Crystal & Space group & System & Functional & Result \\
\hline
Ba3LaO4 & No. 12 & - & LDA & electronic density of states near the Fermi level (within about 0.4 eV) 0.235 states/eV per atom \\
AlNi & No. 65 & - & LDA & electronic density of states near the Fermi level (within about 0.4 eV) 0.402 states/eV per atom \\
Hf3Nb5Ru4 & No. 139 & +2% uniaxial strain along [001] & r²SCAN & electronic density of states near the Fermi level (within about 0.4 eV) 0.692 states/eV per atom; uniaxial stress (+ tensile, − compressive) 2.210 GPa \\
In2Al4N3As3 & P3m1 & - & HSE & electronic density of states near the Fermi level (within about 0.4 eV) 0.030 states/eV per atom \\
Y3PtAg2 & No. 123 & - & AM05 & electronic density of states near the Fermi level (within about 0.4 eV) 0.743 states/eV per atom \\
paramontroseite VO2 & - & - & optPBE-vdW & electronic density of states near the Fermi level (within about 0.4 eV) 0.534 states/eV per atom; spin polarization near the Fermi level 91.82 %; highest spin moment of any atom 1.036 μB \\
La4Zn4AsP3 & No. 44 & - & HSE & electronic density of states near the Fermi level (within about 0.4 eV) 0.277 states/eV per atom; mixing enthalpy with respect to P63/mmc LaZnAs and P63/mmc LaZnP 3.549 meV atom⁻¹ \\
Nb2CoNi5 & C222 & - & GGA-PBEsol & electronic density of states near the Fermi level (within about 0.4 eV) 0.834 states/eV per atom; arithmetic mean of the Voigt and Reuss shear moduli 98.75 GPa; modulus of elasticity (Hill average) 260.2 GPa; highest Γ-point phonon frequency of the simulation cell 262.8 1/cm; mixing enthalpy with respect to I4/mmm NbCo3 and I4/mmm NbNi3 7.392 meV atom⁻¹; Poisson's ratio (Voigt–Reuss–Hill average) 0.318 \\